Simulation summary

At the r2SCAN-D4//PBE0-D3(BJ) level, the gas-phase reaction SiMe3(NCO) → SiMe3 + NCO (remark: not checked against measurements) shows a bond dissociation energy at 298 K (as an enthalpy) of 498.7 kJ mol⁻¹.

At the ωB97M-V//PBE0-D3(BJ) level, the gas-phase reaction AlMe2(OtBu) → AlMe(OtBu) + Me (remark: not checked against measurements) shows a bond dissociation energy at 298 K (as an enthalpy) of 357.2 kJ mol⁻¹, a ΔG (298 K, 1 bar) of 311 kJ mol⁻¹, a ΔG (500 K, 1 bar) of 279 kJ mol⁻¹ and a ΔG (700 K, 1 bar) of 247 kJ mol⁻¹.

According to r2SCAN-D4//PBE0-D3(BJ), the gas-phase reaction SiF4(AsH3) → SiF4 + AsH3 (remark: not checked against measurements; a ligand is only loosely held) has a bond dissociation energy at 298 K (as an enthalpy) of 2.5 kJ mol⁻¹.

According to PBE0-D3(BJ), the gas-phase reaction ZnEt2(py) → ZnEt2 + pyridine (py: pyridine) (remark: not checked against measurements) has a bond dissociation energy at 298 K (as an enthalpy) of 40.0 kJ mol⁻¹ and an entropy change of the reaction at 298 K and 1 bar of 166 J/(mol K).

At the r2SCAN-D4//PBE0-D3(BJ) level, the gas-phase reaction Al(vinyl)Cl2 → AlCl2 + vinyl (remark: not checked against measurements) shows a bond dissociation energy at 298 K (as an enthalpy) of 353.8 kJ mol⁻¹.

According to r2SCAN-D4//PBE0-D3(BJ), the gas-phase reaction ZnCpMe → ZnCp + Me (remark: the same calculation in ωB97M-V missed its lab check) has a bond dissociation energy at 298 K (as an enthalpy) of 281.9 kJ mol⁻¹.

According to ωB97M-V//PBE0-D3(BJ), the gas-phase reaction BMe2F → BMeF + Me (remark: not checked against measurements) has a bond dissociation energy at 298 K (as an enthalpy) of 450.1 kJ mol⁻¹, a ΔG (298 K, 1 bar) of 401 kJ mol⁻¹, a ΔG (500 K, 1 bar) of 367 kJ mol⁻¹ and a ΔG (700 K, 1 bar) of 333 kJ mol⁻¹.

At the ωB97M(2)//PBE0-D3(BJ) level, the gas-phase reaction HfCp2Me2 → HfCp2Me + Me (remark: not checked against measurements) shows a bond dissociation energy at 298 K (as an enthalpy) of 290.6 kJ mol⁻¹.

At the PBE0-D3(BJ) level, the gas-phase reaction Rh(CO)4 → Rh(CO)3 + CO (remark: not checked against measurements) shows a bond dissociation energy at 298 K (as an enthalpy) of 103.8 kJ mol⁻¹ and an entropy change of the reaction at 298 K and 1 bar of 161 J/(mol K).

According to ωB97M-V//PBE0-D3(BJ), the gas-phase reaction BMe2(nPr) → BMe2 + nPr (remark: not checked against measurements) has a bond dissociation energy at 298 K (as an enthalpy) of 425.6 kJ mol⁻¹, a ΔG (298 K, 1 bar) of 369 kJ mol⁻¹, a ΔG (500 K, 1 bar) of 329 kJ mol⁻¹ and a ΔG (700 K, 1 bar) of 289 kJ mol⁻¹.

At the CCSD(T)//PBE0-D3(BJ) level, the gas-phase reaction Ga(NEtMe)3 → Ga(NEtMe)2 + NEtMe (remark: not checked against measurements) shows a bond dissociation energy at 298 K (as an enthalpy) of 317.5 kJ mol⁻¹.

According to CCSD(T)//PBE0-D3(BJ), the gas-phase reaction BMe2I → BMeI + Me (remark: not checked against measurements) has a bond dissociation energy at 298 K (as an enthalpy) of 429.1 kJ mol⁻¹.